Compound & Symmetry & Functional & Electron density-of-states effective mass [m_e] & Conduction band effective density of states N$_c$ at 300 K [per cm³] & CB1–CB2 separation [eV] & Valence-band hole effective mass [m_e] & Hole DOS effective mass [m_e] & Valence band effective density of states N$_v$ at 300 K [per cm³] \\
\hline
KCaBeF$_5$ & C2/c & r2SCAN & 0.63 & 1.2e+19 & 1.93 & 19 & 29 & 3.8e+21 \\